First-principles data

r2SCAN+rVV10 predicts that CaCu5-type YNi5 has a magnetic moment of 0.3 μB/atom.
r2SCAN gives SrEu (Cmmm) (+1.5% shear strain between [010] and [001]) a magnetic moment of 0.0 μB/atom.
PBEsol gives MnBiS2Cl (C2/m, monoclinic) (ε_biax = +3% in the (001) plane, all other strains zero) a magnetic moment of 1.0 μB/atom.
PW91 predicts that FeCo3 (P4/mmm, tetragonal) (ε_biax = +2% in the (100) plane, all other strains zero) has a magnetic moment of 1.9 μB/atom.
WC gives CdBeTiPb2 (P4/nmm, tetragonal) (remark: doubtful) a magnetic moment of 0.1 μB/atom.
PBEsol gives NaMnH3 (Pm-3m, cubic) (ε_biax = +1.5% in the (111) plane, all other strains zero) (remark: not the ground state) a magnetic moment of 0.0 μB/atom.
WC gives BFO (BiFeO3) (P4mm, tetragonal) (remark: not the ground state) a magnetic moment of 0.9 μB/atom. As measured, BiFeO3 (perovskite) has a saturation moment per atom of 0.01 μB (in a saturating field, 5 K, weak ferromagnetism of canted antiferromagnet, epitaxial film, SQUID magnetometry).
LDA gives Co3Pt3Al2 (Fmmm) (spins alternating (001) planes) a magnetic moment of 0.0 μB/atom.
LAK gives Ba2TiTaO6 (P4/mmm, tetragonal) a magnetic moment of 0.1 μB/atom.
PBEsol predicts that CdCoO2 (Cmmm, orthorhombic) has a magnetic moment of 0.0 μB/atom.
PBE predicts that cobalt(III) fluoride (CoF3) (R-3c, rhombohedral) (sheared by +1.8% between the [11-20] and [0001] axes) has a magnetic moment of 0.5 μB/atom.
PBE+U gives K2EuZnSb2 (Pmc21, orthorhombic) a magnetic moment of 1.2 μB/atom.
PBEsol gives κ-Fe3AlC (Pm-3m) (+1.5% uniaxial strain along [001], other dimensions held) a magnetic moment of 0.6 μB/atom.
LDA gives TiVO4 (P-421m, tetragonal) a magnetic moment of 0.2 μB/atom.
PBE gives CoAg2Cu (Ama2, orthorhombic) (-2% strain applied along the [010] axis) a magnetic moment of 0.4 μB/atom.
PBE+U gives Sr4Co3ReO12 (P4/mmm, tetragonal) a magnetic moment of 0.1 μB/atom.